GGA-PBEsol predicts that tetragonal ordered Cs$_{0.5}$K$_{0.5}$HI$_{2}$ in I422 (at a pressure of 1 GPa) has a lowest optical-branch frequency at the BZ center (negative for an imaginary mode) of 14.32 cm⁻¹.

r2SCAN meta-GGA predicts that epsilon-TaN in P-62m (-0.8% isotropic strain within the (0001) plane) has a lowest optical-branch frequency at the BZ center (negative for an imaginary mode) of 150.7 cm⁻¹.

r2SCAN meta-GGA gives B2 TiCo in Pm-3m (+2.25% shear strain between [001] and [110]) a lowest optical-branch frequency at the BZ center (negative for an imaginary mode) of 236.7 cm⁻¹.

r2SCAN meta-GGA gives ScCoFeGe2 in I-4m2 (-2.25% biaxial strain in the (001) plane, other dimensions held) a lowest optical-branch frequency at the BZ center (negative for an imaginary mode) of 153.0 cm⁻¹.

HSE06 hybrid DFT predicts that rhombohedral CsRbHCl in R3m (+0.8% isotropic strain within the (0001) plane) has a lowest optical-branch frequency at the BZ center (negative for an imaginary mode) of 46.89 cm⁻¹.

SevenNet-0 (machine-learned potential) gives hexagonal CdLaSn in P6$_{3}$/mmc a lowest optical-branch frequency at the BZ center (negative for an imaginary mode) of -50.39 cm⁻¹.

PET-OMat-S (machine-learned potential) predicts that orthorhombic ZrWSi in Fmmm has a lowest optical-branch frequency at the BZ center (negative for an imaginary mode) of 103.2 cm⁻¹.

r2SCAN meta-GGA predicts that tetragonal Fe$_{2}$Co$_{3}$Pd in P4mm (keeping the Fe$_{2}$Co$_{3}$Ni lattice) has a lowest optical-branch frequency at the BZ center (negative for an imaginary mode) of 88.05 cm⁻¹.

HSE12s predicts that trigonal ordered Ga$_{0.75}$Al$_{0.25}$As$_{0.25}$Sb$_{0.75}$ in P3m1 has a lowest optical-branch frequency at the BZ center (negative for an imaginary mode) of 41.76 cm⁻¹.

HSE06 hybrid DFT predicts that trigonal MoSi$_{5}$C$_{6}$ in P3m1 has a lowest optical-branch frequency at the BZ center (negative for an imaginary mode) of 100.1 cm⁻¹.

PET-OMat-S+D3(BJ) (machine-learned potential) predicts that rhombohedral Ba$_{2}$CaV$_{2}$O$_{8}$ in R-3m has a lowest optical-branch frequency at the BZ center (negative for an imaginary mode) of -124.3 cm⁻¹.

HSE06 hybrid DFT gives monoclinic EuCu$_{2}$Sn$_{2}$ in C2/m (keeping the CaCu$_{2}$Sn$_{2}$ lattice) a lowest optical-branch frequency at the BZ center (negative for an imaginary mode) of 84.34 cm⁻¹.